an O vacancy near the interface of Al2O3 on In-terminated InP(001), 0.7 Å into the amorphous Al2O3 from interface 2, the lower cation-terminated (001) face of InP against Al2O3, at a site bonded to 2 Al + 1 In
functional: TASK
remark: one site in one model; one charge is only metastable; the same calculation in HSE06 missed its lab check
Et − Ev (+1/0), InP: -0.19 eV